Computed values

Task: estimate the r²SCAN+rVV10 result for the band of the antisymmetric Si-Cl stretch of Cl bonded to Si (2 modes per cell) at the reacting site after the step Si-H* + SiCl4 → Si-SiCl3* + HCl on Si(100)-(2×1)-H phase with all dimers doubly occupied as H–Si–Si–H (1.2 nm² cell) (remark: the product may have lower forms).
Answer: harmonic wavenumber of the band's lowest mode 562 cm-1, harmonic wavenumber of the band's highest mode 570 cm-1, harmonic wavenumber (as seen by a field normal to the surface) 562 cm-1 and harmonic wavenumber (as seen by a field parallel to the surface) 567 cm-1

Q: What does r²SCAN+rVV10 give for the band of the wag of NH2 bonded to Si (3 modes per cell) on β-Si$_3$N$_4$(0001) with 6.0 NH$_2$/nm² and 6.0 NH/nm² (1.5 nm² cell) (remark: such values missed their lab check in r2SCAN+rVV10; less sure, as it couples to atoms that were held)?
A: The harmonic wavenumber of the band's lowest mode is 542 cm-1 and the harmonic wavenumber of the band's highest mode is 559 cm-1.

Q: What does r²SCAN+rVV10 give for the band of the Hf-O stretch of OH bonded to Hf (the 3rd highest in wavenumber of 3 such; 2 modes per cell) at the reacting site before the step Hf-O-H* + HfCl4 → Hf-O-HfCl3* + HCl (earlier: HfCl4 binds at O-H and loses Cl as HCl, then H2O replaces the grafted group's Cl with OH, releasing HCl (three times)) on α-cristobalite SiO2(101) with 4.9 single silanols per nm² (1.6 nm² cell) (remark: such values missed their lab check in r2SCAN+rVV10)?
A: The harmonic wavenumber of the band's lowest mode is 536 cm-1, the harmonic wavenumber of the band's highest mode is 552 cm-1, the harmonic wavenumber (as seen by a field normal to the surface) is 538 cm-1 and the harmonic wavenumber (as seen by a field parallel to the surface) is 546 cm-1.